Calculated properties

r²SCAN+rVV10 predicts that C8H6Br2CdN4 [Cmcm] has a number of electrons in occupied 1s states per H atom of 0.7, an occupied H 1s band center relative to the valence band maximum of -6.14 eV, a number of electrons in occupied 4p states per Br atom of 5.7 and an occupied Br 4p band center relative to the valence band maximum of -1.05 eV.
DFT (r2SCAN) predicts that Cu2In2NiPtZr2 [P-4m2] has a number of electrons in occupied 3d states per Cu atom of 9.7, a Cu 3d-band center vs. E_F (occupied states) of -3.22 eV, a number of electrons in occupied 5s states per In atom of 1.2, an In 5s-band center vs. E_F (occupied states) of -6.64 eV, a number of electrons in occupied 5p states per In atom of 2.7 and an In 5p-band center vs. E_F (occupied states) of -3.18 eV.